Simulation summary

According to HISS, Sr3PbH2 (Cmcm) (on the lattice of Ca3PbH2) has a calculated lowest direct band-gap energy E_dir of 0.743 eV, a G_Hill of 26.88 GPa, a Young's modulus E in the Hill approximation of 70.04 GPa, a polycrystalline Poisson's ratio ν (Hill average) of 0.303, a polycrystalline longitudinal elastic wave velocity vl of 4.040 km/s and a speed of sound (shear waves, polycrystal) of 2.148 km/s.

According to r2SCAN-L, MoN4Ti3 (R-3m) ((0001) plane strained biaxially by +2%) has a density of electronic states g(E) within roughly 0.2 eV on either side of the Fermi level of 0.507 states/eV per atom.

According to rMGGAC, CdGeO4Tl2 (I-4) has a hole eff. mass (directional harmonic avg.) of 1.172 m0.

At the mBEEF level, GeK2PbSnTe4 (Cm) shows a calculated lowest direct band-gap energy E_dir of 1.219 eV.

At the r2SCAN+rVV10 level, MoNb2ReSe8 (P3m1) ((0001) plane strained biaxially by -2%) shows a lattice parameter a of 3.340 angstrom, a c of 25.75 angstrom, a crystallographic density Dx of 7.341 g/cm³, an average distance from each atom to its closest neighbor of 2.544 angstrom, a shortest bond length from Mo to its first coordination sphere of 2.533 angstrom and a d_max from Mo to its first coordination shell of 2.538 angstrom.

At the rVV10 level, Sn2GeZnSe4 (Pm) shows a calculated VBM–CBM gap of 0.00 eV.

According to MACE-MPA-0 (machine-learned potential), Ir2RuZr (P4/mmm) has a G_Hill of 128.9 GPa, a Young's modulus E in the Hill approximation of 329.6 GPa, an elastic modulus C11 of 359.7 GPa, an elastic modulus C12 of 194.6 GPa, an elastic modulus C13 of 190.1 GPa and an elastic modulus C33 of 360.1 GPa.

At the PET-OMAD-S (machine-learned potential) level, CuNi3V4 (Fmm2) (+1.5% biaxial strain in (001), no Poisson relaxation) shows a strain-induced change in total energy of 7.060 meV per atom and an average in-plane normal stress (+ tensile, − compressive) of 6.303 GPa.